Calculated properties

We ran PBE+D3(BJ) on α-SnO in P4/nmm and found that its DOS near EF (about ±0.2 eV) is 0.041 states/eV per atom.

We ran GGA-PBEsol on the point defect Mg_Zn in Ta₆NiZn in Pm-3 (on 1 of 4 sublattice sites) (remark: doubtful) and found that its DOS near EF (about ±0.4 eV) is 1.056 states/eV per atom.

When CoNi₂Al₃ (010) in Cmmm (slab thickness = 18.4 Å) is calculated with PET-OMat-S (machine-learned potential), the surface energy per unit area is 1.6 J m⁻².

We ran GGA-PBE on ordered Cd₀.₅Zn₀.₅Mo₀.₅W₀.₅O₄ in P2 and found that its calculated bandgap is 2.5 eV.

We ran PBE+D3 on the neutral point defect Oᵢ in ordered CdS₀.₈Se₀.₂ in R3m (supercell size: 30 atoms, reference: pure elements) (remark: doubtful: it includes the strain energy of another functional's geometry) and found that its E_f is -0.1 eV.

We ran Stillinger-Weber (force field) on ordered Cd₀.₈Hg₀.₂Te in Imm2 and found that its atomic volume is 34 Å³/atom.

When a (101) film of MoCo (≈8-Å-thick layer, film plane {111} in the underlying cubic frame) is calculated with GGA-PBE, the workfunction is 4.9 eV.

We ran PET-MAD-S 1.6 (machine-learned potential) on In₂NAs (11-20) in P3m1 (slab thickness = 7.7 Å) and found that its surface energy per unit area is 0.3 J m⁻².

When Zr₂CN (11-20) in R-3m (slab thickness = 6.5 Å) is calculated with optB88-vdW, the workfunction is 3.5 eV.

We ran WC on the neutral point defect Geᵢ in ordered Ge₀.₃Si₀.₇ in Cm (30-atom supercell) and found that its calculated electronic gap between occupied and empty levels is 0.000 eV.

When the neutral point defect S_Ge in a sheet of GeS (32-atom supercell) is calculated with r²SCAN, the thickness d from the bottommost to the topmost atom is 3.035 Å, the mean radial displacement of the defect's first coordination shell (positive outward) is 0.219 Å and the largest displacement of a host atom is 0.638 Å.

We ran GGA-PBE on ScAlO3 in R3c and found that its calculated largest gap near EF is 4.723 eV and its calculated electronic gap between occupied and empty levels is 4.723 eV.

When PdCuSi3Ge in R3m is calculated with GGA-PBE, the theoretical density is 5.537 g/cm³, the average nearest-neighbor distance ⟨dNN⟩ is 2.456 Å, the cell length a is 4.168 Å, the unit-cell parameter c is 19.54 Å, the average nearest-neighbor distance around Si (CN = 4) is 2.508 Å and the average nearest-neighbor distance around Ge (CN = 4) is 2.548 Å.

We ran r²SCAN on the point defect As_Ge (next to 2 Pb and 2 Si) in PbSi₂Ge₃ in Imm2 (16.7% As doping) and found that its DOS near EF (about ±0.4 eV) is 0.240 states/eV per atom.

We ran rev-vdW-DF2 on a sheet of CrPCl in P3m1 (4 layers) and found that its energy of cleavage is 0.4 J m⁻².

We ran GGA-PBEsol on the point defect Sn_Al in ordered MgAl₀.₅In₀.₅ in P2/m (on 1 of 8 sublattice sites) and found that its substitution energy is -0.5 eV.

We ran GGA-PBEsol on the neutral point defect V_Ta in TiTaRu₂ in P4/mmm (supercell size: 32 atoms, reference: pure elements) and found that its E_f is 1.3 eV.

When In2SeS in P63mc is calculated with r²SCAN+D3(BJ), the hole effective mass (harmonic mean over directions) is 0.268 mₑ.

When Ta₂NbW₅C₂N₆ in I4mm is calculated with revTPSS (remark: doubtful: it includes the strain energy of another functional's geometry), the excess enthalpy over a mechanical mixture of P4mm TaNb₃CN₃ and P4mm TaW₃CN₃ is 0.608 meV atom⁻¹.

When ordered Hg₀.₆Zn₀.₄Se₀.₂Te₀.₈ (010) in Cm (slab thickness = 6.7 Å) is calculated with GGA-PBE, the VBM depth below vacuum is 5.1 eV.

We ran RPBE+D3 on a sheet of BiSbSeTe₂ in R3m (thickness of 3 layers) (remark: doubtful) and found that its VBM depth below vacuum is 4.7 eV.

We ran PBE+D3(BJ) on a sheet of MoTe₂ in P2₁/m (thickness of 2 layers) and found that its DOS near EF (about ±0.2 eV) is 0.322 states/eV per atom.

When the (010) surface of MnFeCo2 in Immm (8.1 Å film) is calculated with GGA-PBE, the spin polarization near the Fermi level is -43.77 % and the maximum local spin moment is 3.390 Bohr magnetons.

We ran SevenNet-l3i5 (machine-learned potential) on the neutral point defect V_La in La₂Al₂I in P6₃/mmc (supercell size: 30 atoms, reference: pure elements) and found that its E_f is 2.0 eV.

We ran GGA-PBE on ordered Ge₀.₅Si₀.₅O₂ (001) in C2 (slab thickness = 19.0 Å) and found that its VBM depth below vacuum is 8.2 eV.

We ran GGA-PBE on a (11-20) film of Al₂CTe (~7 Å thick, indexed on the ordered crystal's axes, outermost Te replaced by Se) and found that its EA is 4.0 eV.

When a sheet of W2Mo2Se7Te in Pm (1 layer) is calculated with LDA (remark: doubtful), the EA is 4.0 eV.

We ran r²SCAN on CsAsF₆ (11-20) in R-3 (slab thickness = 11.1 Å) and found that its surface energy per unit area is 0.1 J m⁻².

We ran GGA-PBE on ordered Hf₀.₂₅Zr₀.₂₅Ti₀.₅O₂ in P2 and found that its calculated bandgap is 2.9 eV.

We ran revPBE+D3(BJ) on ordered CaCl₁.₅Br₀.₅ (11-20) in P-6m2 (slab thickness = 4.7 Å) and found that its VBM depth below vacuum is 6.7 eV.

When pyrite-type PtP₂ is calculated with GGA-PBE (remark: doubtful: it includes the strain energy of another functional's geometry), the ΔEf is -0.7 eV atom⁻¹.

We ran PET-OMAD-S (machine-learned potential) on ordered W₀.₅Mo₀.₅GeSi in Amm2 (remark: without LO-TO splitting) and found that its top zone-centre optical mode is 362 1/cm.